DFT results

Q: What does HSE06+D3(BJ) give for the Nb_Zr defect in orthorhombic ZrSnSe4 (space group Pmn2_1) (substituted fraction x = 1/4)?
A: The substitutional energy is 1.84 eV.

Task: estimate the SevenNet-0 (machine-learned potential) result for the Nb_Zr defect (site 2 of 2) in monoclinic Zr2WMoS8 (space group Pm) (substituted fraction x = 1/8) (remark: doubtful: it includes the strain energy of another functional's geometry).
Answer: substitutional energy 0.76 eV

Q: What does PBEsol give for the Mn_Ti defect in tetragonal TiGaAl (space group I4_1/amd) (substituted fraction x = 1/8)?
A: The substitutional energy is 1.34 eV.

Task: estimate the r2SCAN result for the As_Te defect (site 3 of 5) in trigonal W4Se3Te5 (space group P3m1) (substituted fraction x = 1/15) (remark: doubtful: it includes the strain energy of another functional's geometry).
Answer: substitutional energy 0.53 eV

Q: What does MS-B86bl give for the Bi_Te defect (site 4 of 6) in trigonal CdHgTe2 (space group P3m1) (substituted fraction x = 1/24) (remark: doubtful: it includes the strain energy of another functional's geometry)?
A: The substitutional energy is 1.09 eV.

Task: estimate the HSE06 result for the Ca_Ta defect in tetragonal TaMoN (space group P4/nmm) (substituted fraction x = 1/8).
Answer: substitutional energy 0.79 eV

Q: What does HSE06 give for the Fe_Zn defect (site 2 of 6) in rhombohedral MgZn6Se5Te2 (space group R3m) (substituted fraction x = 1/18)?
A: The substitutional energy is 0.54 eV.

Task: estimate the r2SCAN+SOC result for the Y_Sr defect in tetragonal BaSrAg2Te2F2 (space group P4mm) (substituted fraction x = 1/4) (remark: doubtful: it includes the strain energy of another functional's geometry).
Answer: substitutional energy 1.91 eV